Crystal; Symmetry; Functional; Remark; Result; experiment
CuBe2AlTe4; I-4; HSE; -; theoretical band gap 2.38 eV; -
orthorhombic lead selenate; Pmn2₁; r²SCAN; -; "density 5.97 g/cm³; energy above competing phases 31 meV/atom; cohesive energy 3.80 eV/atom"; PbSeO4 (P21/c): density 6.37 g/cm³ (293 K)
monoclinic Cs₂HfBrCl₅; Cm; r²SCAN; -; theoretical band gap 4.24 eV; -
monoclinic Li₄TiGeO₆; C2/c; r²SCAN; -; volume 8.6 Å³ per atom; -
rhombohedral LaMoN₃; R3c; HSE; -; theoretical band gap 1.98 eV; -
orthorhombic Tl₃InCl₄; Pmmn; r²SCAN+rVV10; without LO-TO splitting; highest zone-center phonon frequency 201 cm⁻¹; -
monoclinic LiLaO(OH)₂; P2₁/m; HSE06, of the electrons alone, at long wavelengths; -; "birefringence 0.126; refractive index 1.542"; -
HgICl; Pmc21; r²SCAN+D4; -; formation energy -0.55 eV per atom; -